DFT results

MgAg (space group R-3m), (11-20) surface, 4.5 Å film by BLYP → work function Φ 2.80 eV
In3P2Sb (space group P2, no. 3) by LAK → computed maximum gap around the Fermi energy 0.786 eV, computed gap between the highest occupied and lowest unoccupied levels 0.786 eV
FeB-type titanium monosilicide (space group Pnma, no. 62), Ga_Si, 1 in 16 by DFT-PBEsol → mean density of states in a window of roughly ±0.4 eV centred on EF 0.415 states/eV per atom
TaNbAsP (space group Imm2, no. 44), (010) facet, 6.8 Å film by DFT (r2SCAN) (remark: doubtful: it includes the strain energy of another functional's geometry) → surface energy γ 2.56 J/m2
In3Ga2P3As2 (space group Imm2, no. 44) by PET-OMAD-S (machine-learned potential) → ΔHf -0.24 eV atom⁻¹
Mn3Fe (space group Pm-3m, no. 221) by DFT (LDA) → mean density of states in a window of roughly ±0.4 eV centred on EF 1.443 states/eV per atom, shear modulus (VRH average) 162.7 GPa, isotropic Young's modulus in the Voigt–Reuss–Hill (VRH) scheme 420.7 GPa, ν_VRH 0.293, longitudinal wave velocity of the polycrystalline aggregate 7.769 km/s, transverse wave speed cT in a polycrystalline solid 4.206 km/s
Ti2C (dititanium carbide) (space group Fd-3m, no. 227), (001) facet, 4.3 Å film by DFT-PBEsol → work function Φ 3.82 eV
monoclinic hafnium(IV) oxide, (010) facet, 7.8 Å film by DFT-PBE → surface energy γ 2.44 J/m2
low cristobalite (silicon(IV) oxide), F_O, 6.25% F by DFT (LDA) → computed maximum gap around the Fermi energy 3.417 eV, computed gap between the highest occupied and lowest unoccupied levels 0.000 eV [measured: undoped SiO2 (phase not stated): band gap 9.0 eV (300 K)]
TaWS2Se2 (space group P3m1, no. 156), Se_W[0], 24-atom cell by PBE+D3(BJ) → average outward movement of the atoms coordinating the defect site 0.101 Å, maximum displacement of a host atom from its unrelaxed position 0.190 Å
face-centered cubic platinum, (001) facet, 5.9 Å film by DFT (r2SCAN) → mean nearest-neighbour (NN) spacing 2.742 Å, separation of the film's two opposite outermost atomic planes 3.816 Å, minimum nearest-neighbour distance 2.742 Å
CaAl2SnO6 (space group R-3, no. 148) by PBE+D3(BJ) (remark: doubtful: it includes the strain energy of another functional's geometry) → ΔHf -2.63 eV atom⁻¹
Pt2Mo-type VNi2 (space group Immm), (001) surface, 3.8 Å film by DFT-PBEsol → mean density of states in a window of roughly ±0.2 eV centred on EF 2.024 states/eV per atom
TiSnS4 (space group P2/m, no. 10), free-standing 2D crystal, 1 layer by PET-MAD-S 1.6 (machine-learned potential) (remark: doubtful: it includes the strain energy of another functional's geometry) → ΔHf -0.97 eV atom⁻¹
ReWMoO9 (space group P3m1, no. 156) by r2SCAN+rVV10 (remark: doubtful: the cell and its end members may not have kept one structure) → mixing energy relative to W2MoO9 and Re2MoO9 in the P-3m1 structure -0.247 meV per atom
Cd2Zn3S3Se2 (space group R3m) by DFT (LDA) → second-order elastic constant C13 48.29 GPa, second-order elastic constant C33 128.7 GPa, second-order elastic constant C44 20.84 GPa, ν_VRH 0.344, longitudinal wave velocity of the polycrystalline aggregate 4.535 km/s, transverse wave speed cT in a polycrystalline solid 2.210 km/s
Al2B12CN13 (space group P1, no. 1), close pair by MACE-MPA-0 (machine-learned potential) (remark: doubtful: it includes the strain energy of another functional's geometry) → E(pair) − E(isolated defects) -0.300 eV
Hf3S2Se2Te2 (space group C2, no. 5) by r2SCAN+rVV10 (remark: doubtful: it includes the strain energy of another functional's geometry) → ΔHf -1.46 eV atom⁻¹
NbMo3As4 (space group Pm, no. 6), V_Mo[0] (site 3 of 3), under -1% of biaxial strain in the (001) plane (on the ordered crystal's own axes), 32-atom cell by r2SCAN+rVV10 → mean density of states in a window of roughly ±0.4 eV centred on EF 0.501 states/eV per atom
Ni2PSbS2 (space group P21, no. 4) by DFT-PBEsol → mean density of states in a window of roughly ±0.4 eV centred on EF 0.501 states/eV per atom
Ag2CuAl9 (space group P4/mmm), Zn substituting for Al (site 2 of 4), 1 in 36 by DFT-PBEsol → substitutional energy -0.04 eV
Mg2TiGeO6 (space group R3, no. 146), Cu_Mg (site 1 of 2), 1 in 8 by DFT-PBE (remark: doubtful) → total magnetization of the cell 0.999 Bohr magnetons, largest atomic spin magnetic moment 0.609 Bohr magnetons
LaZrBr2 (space group R3m, no. 160), free-standing 2D crystal, 2 layers by PBE+D3(BJ) → cleavage energy Ecl 0.34 J/m2
Ga4TeSe2S (space group P3m1, no. 156), Ga_i[0], 48-atom cell, from the pure elements by optB88-vdW (remark: doubtful: it includes the strain energy of another functional's geometry) → ΔEf 1.69 eV
Bi3SbTe6 (space group Cm), sheet, 2 layers by HSE06@PBE → computed bandgap 0.77 eV
thortveitite-type Mg2As2O7 (space group C2/m), (110) surface, 10.2 Å film by HSE06@PBE → ionization energy 9.07 eV
BN (boron nitride), free-standing 2D crystal by DFT (r2SCAN) → electron affinity χ 0.80 eV
ScCuP2 (space group P4/nmm), (100) surface, 3.6 Å film by DFT-PBE → surface energy γ 1.06 J/m2
InSc3Al2N6 (space group P3m1) by DFT-PBE → unit-cell edge length a 3.426 Å, length of lattice vector c 15.91 Å
cubic tungstia, H_i[0], 32-atom cell by DFT-PBEsol → total magnetization of the cell 0.970 Bohr magnetons
CoNiSi2 (space group Pmn21), (010) surface, 15.5 Å film by DFT-PBEsol → work function Φ 4.96 eV
InGa3Al2P6 (space group C2, no. 5) by DFT-PBEsol → transverse wave speed cT in a polycrystalline solid 3.524 km/s, θD from elastic constants 422.7 K